Computed values

A neutral C-on-Si antisite in V10Si6C [P-31m] (34-atom cell) was studied in BEEF-vdW, where its average DOS within approximately ±0.4 eV of the Fermi level equals 0.704 states/eV per atom.

Within r2SCAN, Al substituting for Sn in Mo3SnS6Se2 [P3m1] (1 in 4) is found to have an average DOS within approximately ±0.4 eV of the Fermi level of 0.098 states/eV per atom.

Within r2SCAN, a neutral Ni-on-Ta antisite defect in TaNiGe [P-62m, No. 189] (27-atom host supercell) is found to have an average DOS within approximately ±0.4 eV of the Fermi level of 0.618 states/eV per atom.

Pt substituting for Au in BaAuCu [P-6m2, No. 187] (site fraction 1/8) was studied in r2SCAN (remark: doubtful), where its average DOS within approximately ±0.4 eV of the Fermi level equals 0.361 states/eV per atom.

A neutral As-on-P antisite in Y4AsP2 [P21/m] (28-atom cell) was studied in r2SCAN+SOC, where its average DOS within approximately ±0.4 eV of the Fermi level equals 0.543 states/eV per atom.

A neutral As vacancy defect in rock-salt indium arsenide (32-atom host supercell) was studied in PBEsol, where its average DOS within approximately ±0.4 eV of the Fermi level equals 0.454 states/eV per atom.

A neutral Ca vacancy defect in CaZn4Ge3 [P4/mmm, No. 123] (32-atom host supercell) was studied in LDA, where its average DOS within approximately ±0.4 eV of the Fermi level equals 0.220 states/eV per atom.

Within BEEF-vdW, AlGaS2Te [Cm, No. 8] is found to have an average DOS within approximately ±0.4 eV of the Fermi level of 0.143 states/eV per atom.

Within AM05, TiNbCo4Al2 [P4/mmm, No. 123] is found to have an average DOS within approximately ±0.4 eV of the Fermi level of 0.708 states/eV per atom, a spin polarisation in the vicinity of the Fermi level of 18.24 % and a largest on-site spin moment of 0.715 μ_B.

Y2Mo2O7 [Fd-3m, No. 227] was studied in SOGGA, where its average DOS within approximately ±0.4 eV of the Fermi level equals 0.307 states/eV per atom, its spin polarisation in the vicinity of the Fermi level equals 85.66 % and its largest on-site spin moment equals 1.691 μ_B.

Within r2SCAN+rVV10, CuGaGe [F-43m, No. 216] (remark: doubtful) is found to have an average DOS within approximately ±0.4 eV of the Fermi level of 0.311 states/eV per atom.

Within HSE06, a neutral In-on-Y antisite defect in Y3PtAuAgIn3 [P3, No. 143] (27-atom host supercell) is found to have an average DOS within approximately ±0.4 eV of the Fermi level of 0.338 states/eV per atom.

Within LDA, orthorhombic molybdenum digermanide is found to have an average DOS within approximately ±0.4 eV of the Fermi level of 0.164 states/eV per atom.

BaIrGe3 [I4mm, No. 107] was studied in r2SCAN, where its average DOS within approximately ±0.4 eV of the Fermi level equals 0.378 states/eV per atom.

HfZr3Ir4Sn4 [Pm, No. 6] was studied in r2SCAN, where its average DOS within approximately ±0.4 eV of the Fermi level equals 0.467 states/eV per atom and its E_mix (ref. HfIrSn and ZrIrSn, both Pnma) equals 0.130 meV per atom.

Within r2SCAN, RuCo4Si5 [P4/mmm, No. 123] is found to have an average DOS within approximately ±0.4 eV of the Fermi level of 0.591 states/eV per atom.

Within r2SCAN, Ba4AsSe2 [P21/m, No. 11] is found to have an average DOS within approximately ±0.4 eV of the Fermi level of 0.545 states/eV per atom.

Within BEEF-vdW, As substituting for Ru in B2 ruthenium aluminide (6.25% As substitution) is found to have an average DOS within approximately ±0.4 eV of the Fermi level of 0.649 states/eV per atom.

Cu2PbS2Se [Cm] was studied in LDA, where its average DOS within approximately ±0.4 eV of the Fermi level equals 0.587 states/eV per atom.

Be substituting for Co in Co2ZrSi2 [I4/mmm, No. 139] (site fraction 1/10) was studied in r2SCAN, where its average DOS within approximately ±0.4 eV of the Fermi level equals 0.500 states/eV per atom.

Cd substituting for Ga (4-fold site) in Sc3RuCoGa4 [P3] (1 in 12) was studied in PBEsol, where its average DOS within approximately ±0.4 eV of the Fermi level equals 0.578 states/eV per atom.

Within PBEsol, Fe substituting for Ni (next to 6 Pt and 3 Y) in YPtNi [P31m] (1 in 9) is found to have an average DOS within approximately ±0.4 eV of the Fermi level of 0.765 states/eV per atom, a spin polarisation in the vicinity of the Fermi level of -16.64 %, a net magnetic moment of the simulation cell (spin only) of 2.714 μ_B and a largest on-site spin moment of 2.617 μ_B.

Nb substituting for Sn (site 2 of 2) in TaSn4Se10 [P-3m1, No. 164] (site fraction 1/12) was studied in rVV10, where its average DOS within approximately ±0.4 eV of the Fermi level equals 0.276 states/eV per atom.

Within r2SCAN, Sc3In7 [P-1, No. 2] is found to have an average DOS within approximately ±0.4 eV of the Fermi level of 0.491 states/eV per atom.